Compound  Space group  Theory  c-axis resistivity–mean free path product [10⁻¹⁶ Ω m²]
LaNi2P2  I4/mmm  DFT-PBEsol  12.63